First-principles data

According to r²SCAN+D4, SbOBr (#4) has a highest vibration at Γ, without the longitudinal shift of 632 cm⁻¹, a frequency of the strongest Raman line of 162 cm⁻¹, a scattering efficiency of the strongest Raman line above 50 cm⁻¹ of 1942.5 10⁻⁹ per cm and steradian, a scattering efficiency of all the Raman lines above 50 cm⁻¹, longitudinal ones aside of 5552.3 10⁻⁹ per cm and steradian and a share of the strongest Raman line in the area of all above 50 cm⁻¹, longitudinal ones aside of 35 %.